[HSE06 ΔSCF on r2SCAN+rVV10 geometries] amorphous InGaZnO4 with a surface OH density of 6.9 nm⁻², surface Ga atom (bonded to 4 O, and to Cl of the adsorbate; 2.0 Å below the adsorbate-free surface's top heavy atom) beside reacted TaCl5 (split into Cl4Ta (on In and O) and Cl (on Ga)), surface concentration Γ = 0.86 nm⁻² (remark: its lab check passed, but had no case like this; one small patch, and a learned potential made the glass; the surface is metastable, as it has a lower form; its calibration, in a metal, may not carry over; other products may be lower): BE(Ga 2p3/2) relative to E_vac of the surface prior to adsorption (single-line experimental calibration) = 1122.08 eV